r²SCAN+rVV10 run on NiAs-type manganese selenide finished: ρ = 5.72 g cm⁻³, E_compound − E_competing phases = -199 meV per atom, E_coh = 4.01 eV atom⁻¹; vs observed: MnSe (Fm-3m): cohesive energy 680 kJ/mol (heats of formation); MnSe (cubic, Fm-3m): density 5.45 g/cm³ (298 K)